Calculated properties

compound; system; method; C-As bond length of the newly formed bond in the product [Å]; Cl-Ga bond length of the newly formed bond in the product [Å]
GaAs (001) (clean, c(4x4) alpha phase); "reaction CCl4(g) → CCl3* + Cl* (dissociative adsorption; CCl3 goes to the As atom and Cl to the Ga atom) at the two atoms of one dimer (bare Ga and bare As), the dimer is the middle one of its block, 1.28 nm² cell"; r²SCAN+rVV10; 2.03; 2.16